DFT results

Crystal; Symmetry; System; Functional; Remark; Result
hafnium zirconium oxide (HfZrO₄); P2₁; point defect Pt_Zr, an ordered alloy, in the growth that favours it most, with chemical potentials relative to the elements of 0 eV for Pt and -9.04 eV for Zr; r2SCAN with HSE06 band edges; not checked against measurements; "formation energy with Fermi level at valence band top (charge +3) -0.93 eV; formation energy with Fermi level at valence band top (charge +2) -0.23 eV; formation energy with Fermi level at valence band top (charge +1) 0.39 eV; formation energy with Fermi level at valence band top (charge 0) 1.54 eV; formation energy with Fermi level at valence band top (charge -1) 4.37 eV; formation energy with Fermi level at valence band top (charge -2) 7.44 eV"
cubic gallium aluminum arsenide (Ga₇AlAs₈); F4̄3m; point defect Cl_As, an ordered alloy, on the 16e site with 4 Ga neighbours at a mean 2.46 Å, in the growth that favours it most, with chemical potentials relative to the elements of -2.26 eV for Cl and -0.9 eV for As; r2SCAN with HSE06 band edges; not checked against measurements; "formation energy with Fermi level at valence band top (charge +2) 0.72 eV; formation energy with Fermi level at valence band top (charge 0) 2.90 eV; formation energy with Fermi level in mid gap 2.21 eV"
monoclinic As2Se3; P21/c; Re on As's site, on the 4e site with 3 Se neighbours at a mean 2.43 Å, with chemical potentials relative to the elements of 0 eV for Re and 0 eV for As; r2SCAN+rVV10 with HSE06 band edges; "a lower state may be missing; an unsure finite-size correction; not checked against measurements"; formation energy with Fermi level at valence band top (charge +4) 1.70 eV
triclinic Ge₄SSe₃; P1̄; point defect Sn_Ge, an ordered alloy, on the 2i site with 1 S + 2 Se neighbours at a mean 2.53 Å, in the growth that favours it most, with chemical potentials relative to the elements of -0.47 eV for Sn and 0 eV for Ge; r2SCAN+rVV10 with HSE06 band edges; not checked against measurements; "formation energy with Fermi level at valence band top (charge 0) -0.03 eV; formation energy with Fermi level in mid gap -0.03 eV"
HfSiO4; I41/amd; Be on Si's site, in the growth that favours it most, with chemical potentials relative to the elements of -4.85 eV for Be and -7.1 eV for Si; r2SCAN with HSE06 band edges; not checked against measurements; "formation energy with Fermi level at valence band top (charge -2) 7.13 eV; formation energy with Fermi level in mid gap -0.11 eV"
hexagonal GeO₂; -; point defect B_O, with the pure elements as reservoirs; HSE06; not checked against measurements; formation energy with Fermi level at valence band top (charge +1) 0.41 eV
rhombohedral Sb₂Te₃; -; point defect Agᵢ, in the growth that favours it most, with chemical potentials relative to the elements of -0.01 eV for Ag; r2SCAN+rVV10 with HSE06 band edges + a hydrogenic model with r2SCAN's band mass; "an unsure finite-size correction; a lower state may be missing; not checked against measurements"; formation energy with Fermi level at valence band top (charge 0) 0.82 eV
cubic La2O3; Ia-3; interstitial Au, in the growth that favours it most, with chemical potentials relative to the elements of 0 eV for Au; r2SCAN with HSE06 band edges; "a lower state may be missing; not checked against measurements"; "formation energy with Fermi level at valence band top (charge +3) -1.86 eV; formation energy with Fermi level at valence band top (charge +2) -0.41 eV; formation energy with Fermi level at valence band top (charge +1) 0.44 eV; formation energy with Fermi level at valence band top (charge 0) 3.97 eV; formation energy with Fermi level in mid gap 2.90 eV"
B-O₅Ta₂; C2/c; point defect Pd_Ta, in the growth that favours it most, with chemical potentials relative to the elements of -0.08 eV for Pd and -8.07 eV for Ta; r2SCAN with HSE06 band edges; not checked against measurements; "formation energy with Fermi level at valence band top (charge +1) 2.34 eV; formation energy with Fermi level at valence band top (charge 0) 3.25 eV; formation energy with Fermi level at valence band top (charge -1) 4.55 eV; formation energy with Fermi level at valence band top (charge -2) 7.26 eV; formation energy with Fermi level at valence band top (charge -3) 10.24 eV; formation energy with Fermi level at valence band top (charge -4) 14.58 eV"
monoclinic BiSbTe₃; P2/m; point defect Si_Bi, an ordered alloy, in the growth that favours it most, with chemical potentials relative to the elements of -0.42 eV for Si and -0.67 eV for Bi; r2SCAN+rVV10 with HSE06 band edges; "an unsure finite-size correction; not checked against measurements"; "formation energy with Fermi level at valence band top (charge +1) 1.03 eV; formation energy with Fermi level at valence band top (charge -1) 1.16 eV; formation energy with Fermi level in mid gap 0.85 eV"
clausthalite (PbSe); -; point defect Liᵢ, in the growth that favours it most, with chemical potentials relative to the elements of -1.47 eV for Li; r2SCAN+rVV10 with HSE06 band edges + a hydrogenic model with r2SCAN's band mass; "a lower state may be missing; not checked against measurements"; formation energy with Fermi level at valence band top (charge 0) 0.92 eV
cubic Al₄AsSb₃; P4̄3m; point defect Bᵢ, an ordered alloy, in the growth that favours it most, with chemical potentials relative to the elements of -0.06 eV for B; r2SCAN+rVV10 with HSE06 band edges; "a lower state may be missing; not checked against measurements"; "formation energy with Fermi level at valence band top (charge +2) 2.90 eV; formation energy with Fermi level at valence band top (charge +1) 2.78 eV; formation energy with Fermi level at valence band top (charge 0) 3.76 eV; formation energy with Fermi level at valence band top (charge -1) 4.81 eV; formation energy with Fermi level at valence band top (charge -2) 6.53 eV; formation energy with Fermi level at valence band top (charge -3) 8.46 eV"
orthorhombic lead zirconium oxide (PbZrO₃); Pbam; point defect Sn_Pb, on the 4g site with 4 O neighbours at a mean 2.50 Å, in the growth that favours it most, with chemical potentials relative to the elements of -0.8 eV for Sn and 0 eV for Pb; r2SCAN with HSE06 band edges; not checked against measurements; formation energy with Fermi level at valence band top (charge -4) 15.62 eV
luzonite AlAs₄Ga₃; P4̄3m; point defect F_As, an ordered alloy, in the growth that favours it most, with chemical potentials relative to the elements of -5.05 eV for F and -0.9 eV for As; r2SCAN with HSE06 band edges; not checked against measurements; "formation energy with Fermi level at valence band top (charge +2) 1.61 eV; formation energy with Fermi level at valence band top (charge +1) 2.49 eV; formation energy with Fermi level at valence band top (charge 0) 2.91 eV; formation energy with Fermi level at valence band top (charge -1) 4.45 eV; formation energy with Fermi level at valence band top (charge -2) 5.70 eV; formation energy with Fermi level in mid gap 2.91 eV"
α-N₄Si₃; P31c; point defect Ce_Si, on the 6c site with 4 N neighbours at a mean 1.74 Å, in the growth that favours it most, with chemical potentials relative to the elements of -3.1 eV for Ce and -1.6 eV for Si; r2SCAN with HSE06 band edges; "not converged with the cell's size; not checked against measurements"; "formation energy with Fermi level at valence band top (charge +2) 2.02 eV; formation energy with Fermi level at valence band top (charge +1) 2.83 eV"
ferroelectric LiNbO3; R3c; Cu on Nb's site, in the growth that favours it most, with chemical potentials relative to the elements of -0.47 eV for Cu and -7.72 eV for Nb; r2SCAN with HSE06 band edges; not checked against measurements; "formation energy with Fermi level at valence band top (charge +3) 0.40 eV; formation energy with Fermi level at valence band top (charge +2) 1.53 eV; formation energy with Fermi level at valence band top (charge +1) 2.98 eV; formation energy with Fermi level at valence band top (charge 0) 4.61 eV; formation energy with Fermi level at valence band top (charge -1) 6.16 eV; formation energy with Fermi level at valence band top (charge -2) 7.68 eV"
cubic indium aluminum phosphide (InAl₃P₄); P4̄3m; point defect Nᵢ, an ordered alloy, in the growth that favours it most, with chemical potentials relative to the elements of -1.76 eV for N; r2SCAN with HSE06 band edges; "a lower state may be missing; not checked against measurements"; "formation energy with Fermi level at valence band top (charge +2) 2.76 eV; formation energy with Fermi level at valence band top (charge +1) 2.90 eV; formation energy with Fermi level at valence band top (charge 0) 3.51 eV; formation energy with Fermi level at valence band top (charge -1) 4.91 eV; formation energy with Fermi level at valence band top (charge -2) 8.19 eV; formation energy with Fermi level at valence band top (charge -3) 10.10 eV"
ceria (CeO₂); Fm3̄m; point defect Cr_Ce, in the growth that favours it most, with chemical potentials relative to the elements of -4.49 eV for Cr and -8.97 eV for Ce; r2SCAN with HSE06 band edges; "a lower state may be missing; not checked against measurements"; formation energy with Fermi level at valence band top (charge -2) 9.29 eV